MoBr4 on Si-terminated Mo3Si(110) with 8.9 preadsorbed Si atoms per nm², cell cross-section 1.35 nm^2
functional: r2SCAN+rVV10//rev-vdW-DF2
remark: the same calculation in rev-vdW-DF2 missed its lab check on clean surfaces; an adsorbed state may be short-lived; it may split as it lands
coverage-induced change in adsorption energy from the clean surface (positive if weaker): 0.72 eV

H2 adsorbed on Ir(111) precovered with 2.5 Me-amd per nm², 1.61 nm² cell, Me-amd: N,N'-dimethylacetamidinate
functional: rev-vdW-DF2
remark: this method missed its lab check on clean surfaces; the clean surface's cell may differ in width
coverage-induced change in adsorption energy from the clean surface (positive if weaker): -0.06 eV

CH3CH2I(ads) on Mo(110) with an initial acetylacetonate coverage of 2.3 per nm², 1.75 nm² cell, acac: acetylacetonate
functional: rev-vdW-DF2
remark: this method missed its lab check on clean surfaces; the layer has a lower arrangement that the search missed; the clean surface's cell may differ in width
coverage-induced change in adsorption energy from the clean surface (positive if weaker): 0.45 eV

H2 adsorbed on Ru(10-15) precovered with 2.4 acac per nm², 1.69 nm² cell, acac: acetylacetonate
functional: optB88-vdW//rev-vdW-DF2
remark: the same calculation in rev-vdW-DF2 missed its lab check on clean surfaces; it may split as it lands; the clean surface's cell may differ in width
coverage-induced change in adsorption energy from the clean surface (positive if weaker): 0.10 eV

SiH2Cl2 adsorbate on Si-terminated TaSi2(10-12) bearing 15.7 F atoms nm⁻², cell cross-section 1.53 nm^2
functional: r2SCAN+rVV10//rev-vdW-DF2
remark: the same calculation in rev-vdW-DF2 missed its lab check on clean surfaces; the surface itself rearranges; the layer rearranges into a lower form than its reference; it may split as it lands; an adsorbed state may be short-lived; the search may have missed a lower arrangement of the layer; may include a further rebuilding of the surface; it binds differently on the clean surface
coverage-induced change in adsorption energy from the clean surface (positive if weaker): 0.53 eV

NbBr5 adsorbate on Si-terminated NbSi2(10-12) bearing 5.2 I atoms nm⁻², cell cross-section 1.53 nm^2
functional: optB88-vdW//rev-vdW-DF2
remark: the same calculation in rev-vdW-DF2 missed its lab check on clean surfaces; an adsorbed state may be short-lived; it may split as it lands; it binds differently on the clean surface
coverage-induced change in adsorption energy from the clean surface (positive if weaker): 1.66 eV

SiH3CH3 adsorbate on Si-terminated CoSi2(111) bearing 5.4 Co atoms nm⁻², cell cross-section 1.12 nm^2
functional: optB88-vdW//rev-vdW-DF2
remark: the same calculation in rev-vdW-DF2 missed its lab check on clean surfaces; an adsorbed state may be short-lived; it may split as it lands; it binds differently on the clean surface
coverage-induced change in adsorption energy from the clean surface (positive if weaker): -1.41 eV

Ni(CH2CHCH2)2 adsorbed on the mixed aluminum/nickel-terminated (110) face of NiAl already covered with 6.4 CH3 species per square nanometer, cell cross-section 0.94 nm^2
functional: RPBE//rev-vdW-DF2
remark: the same calculation in rev-vdW-DF2 missed its lab check on clean surfaces; it binds differently on the clean surface
coverage-induced change in adsorption energy from the clean surface (positive if weaker): -0.22 eV